GGA-PBEsol gives a neutral Al vacancy in θ-Al2Cu (I4/mcm) (24-atom cell, Al-rich) a formation energy of 1.49 eV.

GGA-PBEsol gives monoclinic ordered AlSb0.25P0.25As0.5 (Pm, #6) a lattice constant a of 7.033 Å, a lattice constant b of 4.060 Å and a lattice constant c of 7.041 Å.

GGA-PBEsol gives an orthorhombic ordered Ge0.5Si0.5O2(100) slab (Cmmm, #65) (15.3 Å slab) an electron affinity of 5.06 eV.

AM05 predicts that orthorhombic RhCo2Ni (Pmm2, #25) has a density of states within about 0.4 eV of the Fermi level of 1.178 states/eV per atom, a spin polarisation near the Fermi level of -39.86 % and a largest spin moment on one atom of 1.835 μB.

DFT-LDA gives an A7 Sb(11-20) slab (17.5 Å slab) (remark: doubtful: it includes the strain energy of another functional's geometry) a surface energy of 0.62 J/m².

PW91 predicts that a monoclinic Sn2GeSeTe2(010) slab (P21/m, #11) (6.5 Å slab) has an electron affinity of 3.87 eV.

GGA-PBE predicts that Vac_C⁰ (3-fold site) in rhombohedral NbSiC2 (R3m, #160) (simulation box of 28 atoms) has a density of states within about 0.4 eV of the Fermi level of 0.405 states/eV per atom.

GGA-PBEsol predicts that an orthorhombic TaMo2(001) slab (Cmcm, #63) (4.5 Å slab) has a mean distance to the nearest neighbour of 2.602 Å, a distance between the film's outermost nuclei of 2.216 Å and a shortest distance between two atoms of 2.493 Å.